Simulation summary

Li2AgF3 in No. 193 by RPBE+D3 (remark: doubtful) → hole effective mass (harmonic mean over directions) 1.296 m0
MnFeCo3Ni3 in No. 115 by MEAM (force field) → c44 93.47 GPa, Voigt-Reuss-Hill Poisson ratio ν_VRH 0.326, longitudinal wave speed cL in a polycrystal 5.902 km s⁻¹, shear sound speed (polycrystalline) 3.002 km s⁻¹, Debye temperature ΘD from the average sound velocity 446.5 K
ordered Ba0.5Sr0.5ZrO3 in No. 38, +0.5% [001] uniaxial strain by HSE06@PBE → computed direct band gap 5.450 eV
CaHg3 in No. 221 by vdW-DF-C09 → density of states within about 0.2 eV of the Fermi energy 0.426 states/eV per atom, average electron speed at the Fermi level 8.882 10⁵ m/s
hcp nickel in No. 194 by DFT-PBEsol (remark: without LO-TO splitting) → highest phonon wavenumber at q = 0 (without LO–TO splitting) 305 cm⁻¹
Ti3PdSi4 in No. 47, at 16 GPa by RPBE → density of states within about 0.2 eV of the Fermi energy 0.590 states/eV per atom
ordered PbS0.2Te0.8 in No. 139 by GFN1-xTB (tight binding) → softest optical mode frequency at q = 0 (negative if unstable) -182.2 cm⁻¹
VRh3 in No. 221, +0.8% [001] uniaxial strain by DFT (LDA) → density of states within about 0.2 eV of the Fermi energy 0.592 states/eV per atom, average electron speed at the Fermi level 4.913 10⁵ m/s, strain energy 0.918 meV/atom, uniaxial stress σ (positive in tension) 2.871 GPa
ordered CuIn0.5Al0.5O2 in No. 164 by PBE+U → conduction-band effective mass 0.37 m0
In3Al2GaN6 in P31m by PET-OMat-S (machine-learned potential) → G_VRH 78.06 GPa, E_VRH 198.3 GPa, c11 246.9 GPa, c12 90.71 GPa, c13 79.06 GPa, c33 304.8 GPa
WHfS3Te in No. 156 by PET-OMat-S (machine-learned potential) (remark: doubtful: it includes the strain energy of another functional's geometry) → formation energy per atom -0.8 eV per atom
KTO in No. 221 by DFT-PBEsol → conduction-band effective mass 0.38 m0 [expt.: electron mass = 0.69 m_e (perovskite)]
ordered ZnS0.5Se0.25Te0.25 in No. 156, P3m1 atomic arrangement with 20% mixed pairs by HSE06@PBE → computed energy gap 1.2 eV
cadmium metastannate in No. 155 by MACE-MPA-0 (machine-learned potential) → incompressibility 138 GPa [expt.: CdSnO3 (phase not stated): bulk modulus = 185 GPa]
RbTlBi2O4 in C2, +2% uniaxial strain along [100] by HSE06@PBE → computed energy gap 3.1 eV
GaSn4 in No. 68 by PW91 (remark: doubtful) → density of states within about 0.2 eV of the Fermi energy 0.549 states/eV per atom
AlF3 in Pm-3m, -2% biaxial strain in the (001) plane by r2SCAN+D3(BJ) → strain energy 12.68 meV/atom, average of the two in-plane principal stresses (tension taken as positive) -7.599 GPa
molybdenum monoarsenide in No. 109, biaxially strained by +1% in the (001) plane by r2SCAN+rVV10 → density of states within about 0.2 eV of the Fermi energy 0.628 states/eV per atom, average electron speed at the Fermi level 3.833 10⁵ m/s
tantala in No. 65, -2.4% [001] uniaxial strain by DFT-PBE → lattice parameter along the a axis 3.885 Å, b-axis length 13.15 Å, unit-cell edge length c 3.798 Å, density 7.564 g/cm³, average nearest-neighbor distance 1.933 Å, shortest O nearest-neighbour distance 1.901 Å [expt.: unstrained Ta2O5 (rhombic): density = 8.2 g/cm³]
tin tetrabromide in No. 14, shear strain of +2.25% between the [010] and [001] directions by LAK → computed direct band gap 3.223 eV
Sn2CO2, sheet by DFT-PBE → computed direct band gap 1.023 eV
rubidium bromide in No. 225, keeping the RbCl lattice by DFT-PBEsol → computed direct band gap 4.556 eV [expt.: unstrained RbBr (rock salt, Fm-3m): band gap = 7.2 eV (mostly low-temperature values)]
ordered Hf0.25Ti0.75O2 in No. 65 by DFT-PBEsol → computed energy gap 2.0 eV
ordered CdS0.5Se0.5 in No. 115 by DFT-PBEsol (remark: doubtful: it includes the strain energy of another functional's geometry) → formation energy per atom -0.6 eV per atom
cubic pyrochlore lead pyrotantalate by HSE06@PBE → computed direct band gap 3.140 eV
HfSn2O6 in No. 164 by MACE-MPA-0 (machine-learned potential) → volume 11 Å³ per atom
Y3Pd4 in R-3, at 4 GPa by DFT-r2SCAN → volume 20 Å³ per atom
Ti2SiGe in P2/m, -1.2% uniaxial strain along [100] by DFT-PBEsol → density of states within about 0.2 eV of the Fermi energy 0.559 states/eV per atom, average electron speed at the Fermi level 3.583 10⁵ m/s, strain energy 1.186 meV/atom, uniaxial stress σ (positive in tension) -1.920 GPa
GeBi3SbTe7 in No. 156, -2.4% [11-20] uniaxial strain by rev-vdW-DF2 → volume 33 Å³ per atom
B3Al5N8 in No. 6 by SevenNet-0 (machine-learned potential) → formation energy per atom -1.1 eV per atom
ordered Zn0.5Hg0.5S0.5Se0.5 in No. 160, -2% [11-20] uniaxial strain by DFT-PBEsol → volume 24 Å³ per atom
ordered SnS0.5Te0.5 in No. 123, at 0.5 GPa by DFT-PBE → volume 29 Å³ per atom